Computed values

When AlInP2 (Cm) is calculated with GFN1-xTB (tight binding), the E_mix (ref. InP and AlP, both P63mc) is -200.3 meV/atom. When Pt2Ni2CuRu3 (Fmmm) (-2% biaxial strain in the (001) plane) is calculated with r2SCAN, the mean atomic volume is 12.9 Å3/atom.